Calculated properties

HSE06 gives a defect pair of a substitutional B impurity at the Ga site and a substitutional B impurity at the Ga site in hexagonal gallium(III) nitride (charge +1, spin 1/2, about C1 symmetry, nucleus: Ga with 4 N at 1.94 to 2.00 Å, 3.26 Å from the atom with the most spin) a ⁶⁹Ga nuclear quadrupole coupling eQV_zz/h of 7.42 MHz, an EFG asymmetry (V_xx − V_yy)/V_zz of 0.75, a spin-up minus spin-down electron count in the atom's Voronoi cell of -0.002 electrons, a net s-electron spin within the atom's projector augmented-wave sphere of -0.001 electrons and a local p-channel spin population (PAW-sphere projection) of -0.001 electrons.